Computed values

PBEsol on HSE06 geometries gives interstitial O in alpha-quartz SiO2 (charge -1, spin 1/2, about C1 symmetry, nucleus: O with 2 Si at 1.69 to 1.80 Å, part of the defect, 1.98 Å from the atom with the most spin) (remark: the sign means little, as η is near 1) a ¹⁷O quadrupole coupling constant of 5.78 MHz.

r2SCAN on HSE06 geometries predicts that a Cu atom occupying an Al lattice site in α-Al2O3 (charge +1, spin 1/2, about C1 symmetry, nucleus: O with 3 Al at 1.85 to 1.97 Å and 1 Cu at 1.94 Å, 1.94 Å from the atom with the most spin) has a ¹⁷O quadrupole coupling constant of -5.04 MHz and a Voronoi atomic spin population ρ of 0.151 electrons.

r2SCAN on HSE06 geometries gives an As atom occupying a Zn lattice site in zincite (ZnO) (charge +2, spin 1/2, about C3v symmetry, nucleus: O with 4 Zn at 1.96 to 2.03 Å, 3.1 Å from the atom with the most spin) (remark: this charge is never the stable one) a ¹⁷O quadrupole coupling constant of 0.42 MHz and a Voronoi atomic spin population ρ of 0.016 electrons.

r2SCAN on HSE06 geometries predicts that an As atom occupying a Hf lattice site in m-HfO2 (charge -2, spin 1/2, about C1 symmetry, nucleus: O with 1 As at 1.86 Å and 2 Hf at 2.02 to 2.16 Å, 1.86 Å from the atom with the most spin) (remark: this charge is never the stable one) has a ¹⁷O quadrupole coupling constant of -3.76 MHz and a Voronoi atomic spin population ρ of 0.066 electrons.

HSE06 gives a zirconium–oxygen divacancy (V_Zr–V_O) in monoclinic ZrO2 (charge -3, spin 1/2, on the O site with 3 Zr at a mean 2.09 Å, about C1 symmetry, nucleus: O with 4 Zr at 2.12 to 2.28 Å, 4.93 Å from the atom with the most spin) (remark: the sign means little, as η is near 1) a ¹⁷O quadrupole coupling constant of -0.80 MHz and a η_EFG of 0.90.

r2SCAN on HSE06 geometries predicts that a Si vacancy in hafnon (HfSiO4) (charge -2, spin 1, about C2 symmetry, nucleus: O with 2 Hf at 2.05 to 2.13 Å and 1 O at 2.22 Å, with the most spin, mean of 2 alike) (remark: this charge is never the stable one) has a ¹⁷O quadrupole coupling constant of -13.9 MHz and a Voronoi atomic spin population ρ of 0.834 electrons.

r2SCAN on HSE06 geometries predicts that the N-Ga pair (N_O–Ga_Zn) in InGaZnO4 in #10 (Ga and Zn ordered in rows, charge +1, spin 1/2, on the O site with 2 Ga and 2 Zn at a mean 2.03 Å, about Cs symmetry, nucleus: O with 1 Ga at 1.91 Å and 3 In at 2.20 to 2.21 Å, 2.8 Å from the atom with the most spin) has a ¹⁷O quadrupole coupling constant of -1.28 MHz and a Voronoi atomic spin population ρ of 0.030 electrons.

r2SCAN on HSE06 geometries gives an Al atom occupying a Ti lattice site in rutile TiO2 (charge 0, spin 1/2, about C1 symmetry, nucleus: O with 3 Ti at 1.90 to 2.02 Å, 2.77 Å from the atom with the most spin, mean of 2 alike) (remark: the sign means little, as η is near 1) a ¹⁷O quadrupole coupling constant of 1.31 MHz.